OsAl2 (I4/mmm, no. 139) (T = 300 K) was studied in r²SCAN, where its median mean free path Λ of thermal energy carriers equals 67 nm, its median vg (heat carriers) equals 3.4 km/s and its τ_median of heat-conducting phonons equals 19 ps.
Within r²SCAN+rVV10, GaSiTe3 (P-31m) (at 300 K) is found to have a median mean free path Λ of thermal energy carriers of 24 nm, a median vg (heat carriers) of 1.9 km/s and a τ_median of heat-conducting phonons of 11 ps.
Within r²SCAN, GaCr3HfSe8 (R3m) (at 300 K) is found to have a median mean free path Λ of thermal energy carriers of 140 nm, a median vg (heat carriers) of 2.2 km/s and a τ_median of heat-conducting phonons of 57 ps.
Within r²SCAN, delta1-LiZnPO4 (T = 300 K) is found to have a median mean free path Λ of thermal energy carriers of 77 nm, a median vg (heat carriers) of 2.8 km/s and a τ_median of heat-conducting phonons of 27 ps.